## amorphous InGaZnO4 of low density (4.75 g/cm³), O atom (bonded to 1 In, 1 Ga and 1 Zn at 1.84 to 2.04 Å), defect-free, quenched sample 4
r²SCAN with semicore states results
remark: such values missed their lab check; a learned potential made the glass
quadrupole coupling C_Q of ¹⁷O: 4.93 MHz